- Ac4NiRhBr2 (P2/m): r2SCAN+rVV10 Ac 6d partial density of states at the Fermi level per eV per Ac atom 0.65, Ac 5f partial density of states at the Fermi level per eV per Ac atom 0.10, Ni 3d partial density of states at the Fermi level per eV per Ni atom 0.080, Rh 4d partial density of states at the Fermi level per eV per Rh atom 0.062, Br 4p partial density of states at the Fermi level per eV per Br atom 0.033